First-principles data

formula; space group; case; functional; remark; result
tetragonal BTO; P4mm; Cu_Ti; r2SCAN with HSE06 band edges; "the perfect host is probably unstable at 0 K; such peaks were too low in GaN; this method missed its lab check on levels"; free-to-bound emission peak (radiative electron capture, initial q = -1) 1.24 eV
amorphous Ga-Zn oxide (Ga:Zn = 5:1); -; "Ga atom (bonded to 4 O; to 5 O without the defect; 2.43 Å from the defect) at an O vacancy (charge +2; the missing O was bonded to 3 Ga; nearest metals Ga at 1.7 Å, Ga at 2.4 Å, Ga at 2.7 Å, Ga at 2.9 Å and Ga at 3.2 Å)"; r²SCAN; "not checked against measurements; a learned potential made the glass; without the cell's charged background, about 0.2 eV higher per unit of positive charge; with the core hole its sign may differ"; "initial-state Ga 1s core-level binding energy shift relative to the Ga average in the defect-free film 0.22 eV; Ga 1s binding energy shift in the initial-state approximation, relative to the same atom without the defect 0.36 eV"
amorphous gallium zinc oxide with an atomic Ga:Zn ratio of 1:2; -; O atom (neighbours Zn at 1.96 Å (which has 4 O), Zn at 2.00 Å (4 O), Zn at 2.01 Å (4 O), Zn at 2.03 Å (5 O)), defect-free, quenched sample 7, 1 eV broadening, energy scale calibrated to ZnO's measured peak; r2SCAN with half a core hole; "not checked against measurements; a learned potential made the glass"; "O K-edge XAS peak cross-section (1st of 4 peaks) 1.13 Mb; oxygen K-edge photoabsorption cross section at peak 2 of 4 1.21 Mb; oxygen K-edge X-ray absorption cross section at peak 3 of 4 0.66 Mb; oxygen K-edge X-ray absorption cross section at peak 4 of 4 0.67 Mb"
(111) surface of germanium with one F atop every top-layer Ge atom; -; "etch step (*Ge)GeF3 + HCl(g) → *GeH + GeClF3(g) (HCl breaking the last Ge-Ge back bond; once the site has reacted with 2 F2), 1.25 nm² cell"; r2SCAN+rVV10; "an adsorbed atom starts beneath the surface; other bonds change too"; "change in zero-point energy from the adsorbed state to the transition state -0.09 eV; ΔZPE‡ (separated reactants → TS) -0.03 eV; ΔZPE of reaction (separated reactants → separated products) 0.01 eV"
amorphous In-Ga-Zn oxide (In:Ga:Zn = 5:1:6); -; "In atom (with a share of the trapped electrons; neighbours O at 2.05, 2.18 and 2.18 Å; nearest metal In at 2.89 Å; 1.56 Å from the defect) at an O vacancy (charge 0; the missing O was bonded to 2 In and 2 Zn; nearest metals In at 1.6 Å, In at 1.9 Å, Zn at 2.3 Å, Zn at 2.7 Å and Zn at 2.9 Å)"; LAK on r2SCAN geometries; "such values missed their lab check, which had only other elements; a learned potential made the glass"; "nuclear quadrupole interaction constant C_Q(¹¹⁵In) -394 MHz; quadrupole asymmetry parameter η 0.59"
zinc blende aluminum arsenide; -; Cu_Al, in its lowest form at each charge; HSE06; not checked against measurements; "ε(-1/-2) − E_VBM at ΔV/V = -1.5% (hydrostatic) 1.067 eV; ε(-1/-2) − E_VBM at ΔV/V = +1.5% (hydrostatic) 1.043 eV; (-1/-2) transition level above the valence band maximum under -2% biaxial (001) in-plane strain, for the lowest-energy orientation 1.061 eV; (-1/-2) transition level above the valence band maximum under +2% biaxial (001) in-plane strain, for the lowest-energy orientation 1.025 eV; thermodynamic transition level (-1/-2) relative to the valence band maximum, uniaxial stress along [110] giving -1% strain, energetically preferred orientation 1.038 eV; thermodynamic transition level (-1/-2) relative to the valence band maximum, uniaxial stress along [110] giving +1% strain, energetically preferred orientation 1.049 eV"
β-silicon nitride; -; P_Si–P_Si complex, net spin 1 μB at charge +1 and 0 μB at charge 0, in a metastable form at charge 0; HISS; "one charge is never the lowest (negative U); such values missed their lab check"; "reorganisation energy λ for q = +1, starting at the q = 0 equilibrium geometry 1.52 eV; Huang–Rhys S of the final charge state +1 after a vertical transition at the geometry of charge state 0 31; effective phonon frequency ħΩ for charge state +1 in the +1/0 configuration coordinate diagram 45 meV; reorganisation energy λ for q = 0, starting at the q = +1 equilibrium geometry 1.51 eV; Huang–Rhys S of the final charge state 0 after a vertical transition at the geometry of charge state +1 32; effective phonon frequency ħΩ for charge state 0 in the +1/0 configuration coordinate diagram 44 meV"
amorphous InGaZnO_x (In/Ga/Zn molar ratio 1/2/1); -; "O atom (bonded to 2 Ga and 1 Zn; 3.34 Å from the defect) at an O vacancy (charge 0; the missing O was bonded to 1 In, 1 Ga and 1 Zn; nearest metals Ga at 1.6 Å, Zn at 1.8 Å, In at 2.5 Å, Zn at 3.2 Å and Ga at 3.3 Å)"; HSE06 on r2SCAN geometries; "such values missed their lab check; a learned potential made the glass"; C_Q(¹⁷O) 4.86 MHz